Computed values

We ran r2SCAN on F on S's site next to N on S's site in 2H-MoS2 in P63/mmc (2H polytype, at the measured lattice, charge 0, C3v symmetry, local vibrational mode: the 3rd highest of 3, mostly of atoms other than the defect's N and F, in a phonon gap) (remark: its lab check passed, but had no case like this) and found that its harmonic wavenumber is 257 cm⁻¹ and its harmonic vibrational frequency with the defect's ¹⁴N replaced by ¹⁵N is 257 cm⁻¹. We ran r2SCAN on an O atom (bonded to 2 Ga and 1 Zn; 2.81 Å from the defect) at an O vacancy holding one H (charge +1; as H on metal; the missing O was bonded to 1 Ga and 2 Zn; nearest metals Ga at 1.8 Å, Zn at 2.1 Å, Zn at 2.8 Å, Zn at 3.2 Å and Zn at 3.3 Å) in amorphous multicomponent oxide with In, Ga and Zn cations in a mole ratio of 1:1:4 (remark: not checked against measurements; a learned potential made the glass; without the cell's charged background, about 0.2 eV higher per unit of positive charge; with the core hole its sign may differ) and found that its initial-state O 1s core-level shift (CLS) from the mean O binding energy in the defect-free film is 0.40 eV and its initial-state chemical shift of the O 1s XPS binding energy from the same atom's defect-free value is 0.06 eV. We ran r2SCAN+rVV10 on the band of the symmetric C-H stretch of CH3 bonded to N (6 modes per cell) at the reacting site after the step O-H* + HfCp(NMe2)3 → O-Hf(NMe2)3* + CpH on Q³ α-cristobalite SiO2(101) surface (4.9 SiOH nm⁻²) (cell area 1.6 nm²) (remark: the product may have lower forms) and found that its avg. bond length (stretching bonds) is 1.101 angstrom and its Cartesian harmonic force constant k coupling the two atoms along their bond is 27.4 eV/Å². We ran r2SCAN on PtAl2 in Fm-3m (fluorite-type structure, under a constant hydrostatic pressure of 4 GPa, in tension along [111], other stresses relaxed, stress and strain counted from the hydrostatic state) (remark: not checked against measurements; an upper bound; only a few wavevectors were tested) and found that its elastic-instability-limited theoretical strength (true stress) is 12.8 GPa and its tensile engineering strain at first instability is 12.5 %. We ran RPBE//rev-vdW-DF2 on the reaction 2 NiCp2(g) + 3 Al(CH3)3(g) → Ni2Al3(s) + 69/14 CpH(g) + 61/14 CH4(g) (remark: this method missed its lab check, putting depositions too far uphill) and found that its reaction energy without zero-point or thermal corrections is -5.17 eV, its reaction free energy at 200 °C with each gas at 1 bar is -6.76 eV, its reaction free energy at 300 °C with each gas at 1 bar is -7.09 eV and its reaction free energy at 400 °C with each gas at 1 bar is -7.40 eV. When a Cl atom (bonded to 3 Pt of the surface) of the adsorbed product of the step SiH2Cl2 → SiH2Cl* + Cl* on pristine platinum (111) substrate (adsorption density 0.94 nm⁻²) is calculated with RPBE ΔSCF on r2SCAN+rVV10 geometries (remark: not checked against measurements; the program warned about the relaxation's electronic state; the product may have lower forms), the ΔBE(Cl 2p3/2) vs. Cl bonded to Si in SiH2Cl2(g) (adsorbate-free surface work function Φ added) is -2.34 eV. We ran rev-vdW-DF2 on the band of the umbrella of CH3 bonded to N (mixed with the antisymmetric deformation of CH3 bonded to N; 8 modes per cell) at the reacting site after the step Ti(NMe2)4 → Ti(NMe2)3* + NMe2* on Ru(0001)-(2×2)-O (hcp hollow, 1/4 ML) (cell area 1.0 nm²) (remark: such values missed their lab check in r2SCAN+rVV10; the product may have lower forms) and found that its ω_harm (intensity-weighted mean) is 1386 cm⁻¹. We ran HSE06 (partly with r2SCAN force constants) + T-matrix on substitutional tin on the zinc site (SnZn) in ZnTe (charge q = 0, off-site relaxation of Sn, quasi-interstitial beside the vacant site) (remark: not checked against measurements) and found that its lowest resonance frequency in phonon scattering from the phase shifts, including broad resonances is 1.4 THz. We ran optB88-vdW//rev-vdW-DF2 on CH3OH on CH2CHCH2-precovered Ir(111) (2.9 CH2CHCH2/nm²) (surface cell area 1.03 nm²) (remark: the same calculation in rev-vdW-DF2 missed its lab check on clean surfaces) and found that its energy of adsorption (negative = exothermic) is -0.57 eV. We ran r2SCAN+rVV10 on a single Ni adatom on Cu(110) under 1.5% of biaxial tension (remark: this method missed its lab check on metal adatoms; one such structure, met by chance) and found that its adsorption energy from the free atom, once it has entered or rearranged the surface is -4.002 eV. We ran HSE06 on tungsten atom replacing tellurium in a free-standing 2H-MoTe2 monolayer (remark: not checked against measurements) and found that its formation energy of the neutral defect with bcc W and solid Te as references is 4.80 eV. We ran r2SCAN on an O atom (bonded to 3 Ga at 1.81 to 2.00 Å) in Ga2O3 in the amorphous phase (undefected host, quenched structure no. 5) (remark: such values missed their lab check; a learned potential made the glass) and found that its electric quadrupole coupling constant C_Q of the O-17 nucleus is 5.27 MHz and its electric-field-gradient (EFG) asymmetry η is 0.82.